Formula	Symmetry	Case	Method	Molecular adsorption energy of NH₃ with the functional used [eV]
BaCuSi	P213	(201) surface	r²SCAN+rVV10	-0.86